{"compound": "TiAuZn4", "space_group": "P6/mmm", "system": "on the lattice of ZrAuZn4", "method": "GGA-PBEsol", "computed band-gap energy [eV]": 0.00}
{"compound": "MgHg2SeTe2", "space_group": "P3m1", "system": "at the lattice parameters of CdHg2SeTe2", "method": "r²SCAN+D3(BJ)", "computed band-gap energy [eV]": 0.00}
{"compound": "ZnIn2S2Se2", "space_group": "C2", "method": "HSE06", "computed band-gap energy [eV]": 2.15}
{"compound": "BaCa4Mg", "space_group": "P4/mmm", "method": "HSE03", "computed band-gap energy [eV]": 0.00}
{"compound": "CdI2-type SiS2", "system": "[11-20] axis strained uniaxially by +0.5%", "method": "vdW-DF3-opt2", "computed band-gap energy [eV]": 1.27}
{"compound": "SrPd2Al3", "space_group": "P6/mmm", "method": "HSE06", "computed band-gap energy [eV]": 0.00}
{"compound": "Cs2Na3LiF6", "space_group": "C2", "method": "HSE06", "computed band-gap energy [eV]": 8.12}
{"compound": "SrCa2Cu", "space_group": "P4mm", "system": "at the lattice parameters of SrCa2Au", "method": "r²SCAN+SOC", "computed band-gap energy [eV]": 0.00}
{"compound": "RbTaO3", "space_group": "Cmmm", "system": "at the lattice parameters of KTaO3", "method": "HSE06", "computed band-gap energy [eV]": 3.57}
{"compound": "Pt5Se6Te4", "space_group": "P3m1", "method": "HSEsol", "computed band-gap energy [eV]": 0.00}
{"compound": "Zn5S4Te", "space_group": "R3m", "system": "pressurized to 4.5 GPa", "method": "evGW0@PBEsol", "computed band-gap energy [eV]": 1.39}
{"compound": "CaLiBi", "space_group": "I4/mmm", "method": "HSE12+SOC", "computed band-gap energy [eV]": 0.00}
{"compound": "KLuRuH6", "space_group": "F-43m", "method": "HSE06", "computed band-gap energy [eV]": 3.76}
{"compound": "MgSbS2Cl", "space_group": "C2/m", "method": "RS-DDH", "computed band-gap energy [eV]": 2.99}
{"compound": "Ag2NaInI4", "space_group": "P2/m", "system": "at the lattice parameters of K2NaInI4", "method": "TPSSh", "computed band-gap energy [eV]": 2.59}
{"compound": "CaMnF6", "space_group": "R-3m", "method": "RS-DDH", "computed band-gap energy [eV]": 6.77}
{"compound": "Hf2NbSe6", "space_group": "R-3", "method": "r²SCAN", "computed band-gap energy [eV]": 0.00}
{"compound": "PtHgS2", "space_group": "P3m1", "method": "SCAN+rVV10", "computed band-gap energy [eV]": 0.91}
{"compound": "tetragonal zircon BiVO4", "space_group": "I41/amd", "system": "+2.25% biaxial strain in the (001) plane, other dimensions held", "method": "HSE06", "computed band-gap energy [eV]": 4.14}
{"compound": "ZrPtZnIn", "space_group": "F-43m", "method": "HSE06", "computed band-gap energy [eV]": 0.00}
{"compound": "Ag3AlGa2O6", "space_group": "C2/m", "system": "+2% strain along the [001] axis, no transverse cell relaxation", "method": "mBJ", "computed band-gap energy [eV]": 1.79}
{"compound": "ZrS2", "space_group": "R-3m", "method": "GW (G0W0@r²SCAN)", "computed band-gap energy [eV]": 1.91, "measured": "ZrS2 (P-3m1): band gap = 1.82 eV"}
{"compound": "NaTe", "space_group": "P-1", "method": "r²SCANh", "computed band-gap energy [eV]": 1.47}
{"compound": "CsCd2BO3Cl2", "space_group": "R32", "method": "HSE06", "computed band-gap energy [eV]": 4.20}
{"compound": "AgAl3", "space_group": "P2/c", "method": "HSE06", "computed band-gap energy [eV]": 0.00}
{"compound": "ScPdCuZn", "space_group": "F-43m", "method": "HSE03+SOC", "computed band-gap energy [eV]": 0.00}
{"compound": "Zr2AuGa", "space_group": "Cmmm", "method": "HSE03", "computed band-gap energy [eV]": 0.00}
{"compound": "SnGe3Se3Te", "space_group": "Pm", "method": "HSE06", "computed band-gap energy [eV]": 0.96}
{"compound": "ZrTi2TaN4", "space_group": "P2/m", "method": "r²SCAN+rVV10", "computed band-gap energy [eV]": 0.00}
{"compound": "Ti2VSn", "space_group": "P4/mmm", "system": "on the lattice of Ti2TaSn", "method": "r²SCAN+rVV10", "computed band-gap energy [eV]": 0.00}
{"compound": "CsScSeTe", "space_group": "R3m", "method": "TASK", "computed band-gap energy [eV]": 1.83}
{"compound": "In2BNP2", "space_group": "Cm", "system": "[001] axis strained uniaxially by -2.25%", "method": "HSE06", "computed band-gap energy [eV]": 0.56}